Simulation summary

PBE run on chalcopyrite GaLiTe2 finished: volume = 30.8 Å³/atom